First-principles data

Q: What does r2SCAN meta-GGA give for Mg2Sn2P3As (C2) (+1.5% biaxial strain in the (001) plane) (remark: without LO-TO splitting)?
A: The ω_max(Γ) is 349 cm⁻¹.

Q: What does BEEF-vdW give for CrRuTa₂ (P4/mmm)?
A: The density of electronic states g(E) within roughly 0.2 eV on either side of the Fermi level is 0.387 states/eV per atom and the average Fermi velocity is 3.534 10⁵ m/s.

Task: estimate the SevenNet-l3i5 (machine-learned potential) result for CuRhScSi₂ (I4̄m2).
Answer: C44 45.85 GPa, Poisson's ratio (Hill) 0.369, aggregate compressional wave velocity VP 5.859 km/s, polycrystalline shear wave velocity 2.672 km/s and θD from elastic constants 362.4 K

Task: estimate the SevenNet-l3i5 (machine-learned potential) result for PdSrZn₄ (P6̄m2).
Answer: polycrystalline shear wave velocity 1.689 km/s and θD from elastic constants 211.9 K

Q: What does DD-r2SCANH give for α-As₂Te₃ (-1% biaxial strain in the (001) plane)?
A: The calculated energy band gap is 0.6 eV.
Experimentally, unstrained As2Te3 (monoclinic, C2/m) has a band gap of 1.0 eV (0 K).

Q: What does r2SCAN meta-GGA give for C₂Cr₂Sr (I4/mmm) (-0.5% biaxial strain in the (001) plane)?
A: The lowest zone-center optical phonon frequency (negative if imaginary) is 75.33 cm⁻¹.

Task: estimate the DFT (PBEsol) result for Ga5PBi3Sb (Imm2).
Answer: density of electronic states g(E) within roughly 0.2 eV on either side of the Fermi level 0.102 states/eV per atom, G_VRH 23.67 GPa, E_Hill 61.18 GPa, Poisson's ratio (Hill) 0.292, aggregate compressional wave velocity VP 3.501 km/s and polycrystalline shear wave velocity 1.897 km/s

Task: estimate the DFT-LDA result for CsGaSe₂ (C2/c) (at 0.5 GPa).
Answer: average volume per atom 30 Å3/atom